Computed values

Calculations on Ni2TaAl (Fm-3m) with r2SCAN yield a resistivity ρ at 300 K of 62.3 micro-ohm cm. With r2SCAN, we obtain for Ga2LiPd (Fm-3m) a resistivity ρ at 300 K of 10.7 micro-ohm cm.